Simulation summary

| crystal | space group | theory | result |
|---|---|---|---|
| BGe3V5 | #193 | r2SCAN | highest magnetic moment on any atom 0.69 μ_B; volume magnetization μ0M 0.00 T; spin polarization ratio at the Fermi energy (absolute value) 0.00 %; energy gain of the FM state over the most stable alternative spin configuration -4 meV per magnetic atom |
| CGaMoNb | #164 | r2SCAN | ρph(300 K) along the best-conducting direction (r2SCAN, SOC-corrected where applicable) 24.13 micro-ohm cm |